{"compound": "C11H16ClN5O2", "space_group": "Cc", "method": "r2SCAN+rVV10 shifted to the HSE06 gap", "refractive index at long wavelengths": 1.71, "electronic permittivity": 2.92, "refractive index at 589 nm": 1.74, "birefringence at long wavelengths": 0.154, "birefringence at 589 nm": 0.176, "Abbe number": 34}
{"compound": "NiFrO₂", "space_group": "No. 12", "method": "r2SCAN+U shifted to the HSE06 gap", "refractive index at long wavelengths": 1.92, "electronic permittivity": 3.67, "refractive index at 589 nm": 2.03, "birefringence at long wavelengths": 0.505, "birefringence at 589 nm": 0.689, "Abbe number": 8.3}
{"compound": "Bi₃Ag₂LiS₆", "space_group": "No. 12", "method": "r2SCAN shifted to the HSE06 gap", "refractive index at long wavelengths": 3.51, "electronic permittivity": 12.3, "refractive index at 589 nm": 4.44, "birefringence at long wavelengths": 0.201, "birefringence at 589 nm": 0.617, "onset of direct absorption at 1 per μm [eV]": 1.88}
{"compound": "NaNpWO₈S", "space_group": "No. 5", "method": "r2SCAN shifted to the HSE06 gap", "refractive index at long wavelengths": 1.90, "electronic permittivity": 3.60, "refractive index at 589 nm": 1.94, "birefringence at long wavelengths": 0.059, "birefringence at 589 nm": 0.082, "Abbe number": 21}
{"compound": "Y₁₃Gd₃O₂₄", "space_group": "No. 1", "method": "r2SCAN shifted to the HSE06 gap", "refractive index at long wavelengths": 1.90, "electronic permittivity": 3.60, "refractive index at 589 nm": 1.93, "birefringence at long wavelengths": 0.000, "birefringence at 589 nm": 0.000, "Abbe number": 44}
{"compound": "In₂CeCsBr₆", "space_group": "No. 146", "method": "r2SCAN+U shifted to the HSE06 gap", "refractive index at long wavelengths": 1.81, "electronic permittivity": 3.26, "refractive index at 589 nm": 1.85, "birefringence at long wavelengths": 0.015, "birefringence at 589 nm": 0.017, "Abbe number": 23}
{"compound": "TmPmCl₃", "space_group": "No. 12", "method": "r2SCAN+rVV10 shifted to the HSE06 gap", "refractive index at long wavelengths": 2.73, "electronic permittivity": 7.44, "refractive index at 589 nm": 2.58, "birefringence at long wavelengths": 0.378, "birefringence at 589 nm": 1.741, "onset of direct absorption at 1 per μm [eV]": 1.32}
{"compound": "InAcTeO₆", "space_group": "No. 163", "method": "r2SCAN shifted to the HSE06 gap", "refractive index at long wavelengths": 1.85, "electronic permittivity": 3.41, "refractive index at 589 nm": 1.87, "birefringence at long wavelengths": 0.024, "birefringence at 589 nm": 0.025, "Abbe number": 46}
{"compound": "Ra2ScO3F", "space_group": "I4mm", "method": "r2SCAN shifted to the HSE06 gap", "refractive index at long wavelengths": 1.91, "electronic permittivity": 3.65, "refractive index at 589 nm": 1.94, "birefringence at long wavelengths": 0.007, "birefringence at 589 nm": 0.007, "Abbe number": 39}
{"compound": "ZnSb2Te", "space_group": "R3m", "method": "r2SCAN+rVV10 shifted to the HSE06 gap", "refractive index at long wavelengths": 3.96, "electronic permittivity": 15.7, "refractive index at 589 nm": 4.48, "birefringence at long wavelengths": 0.174, "birefringence at 589 nm": 0.280, "onset of direct absorption at 1 per μm [eV]": 0.49}
{"compound": "Cs₄GeSiS₆", "space_group": "No. 8", "method": "r2SCAN+rVV10 shifted to the HSE06 gap", "refractive index at long wavelengths": 1.93, "electronic permittivity": 3.72, "refractive index at 589 nm": 1.99, "birefringence at long wavelengths": 0.105, "birefringence at 589 nm": 0.124, "Abbe number": 23}
{"compound": "Na2Sr2MoO6", "space_group": "C2/m", "method": "r2SCAN shifted to the HSE06 gap", "refractive index at long wavelengths": 1.91, "electronic permittivity": 3.63, "refractive index at 589 nm": 1.97, "birefringence at long wavelengths": 0.109, "birefringence at 589 nm": 0.122, "Abbe number": 18}
{"compound": "Cd₂K₂CsCl₇", "space_group": "No. 139", "method": "r2SCAN+rVV10 shifted to the HSE06 gap", "refractive index at long wavelengths": 1.71, "electronic permittivity": 2.92, "refractive index at 589 nm": 1.74, "birefringence at long wavelengths": 0.003, "birefringence at 589 nm": 0.003, "Abbe number": 36}
{"compound": "Na2Mg2BiAs", "space_group": "P4mm", "method": "r2SCAN shifted to the HSE06 gap + spin-orbit coupling", "refractive index at long wavelengths": 3.03, "electronic permittivity": 9.18, "refractive index at 589 nm": 3.53, "birefringence at long wavelengths": 0.102, "birefringence at 589 nm": 0.184, "onset of direct absorption at 1 per μm [eV]": 0.99}
{"compound": "RbTl2NbBr8", "space_group": "P2/m", "method": "r2SCAN+rVV10 shifted to the HSE06 gap", "refractive index at long wavelengths": 2.48, "electronic permittivity": 6.17, "refractive index at 589 nm": 1.82, "birefringence at long wavelengths": 0.526, "birefringence at 589 nm": 1.097, "onset of direct absorption at 1 per μm [eV]": 1.22}
{"compound": "MnKAs₂O₇", "space_group": "No. 2", "method": "r2SCAN+U shifted to the HSE06 gap", "refractive index at long wavelengths": 1.76, "electronic permittivity": 3.11, "refractive index at 589 nm": 1.80, "birefringence at long wavelengths": 0.099, "birefringence at 589 nm": 0.121, "Abbe number": 26}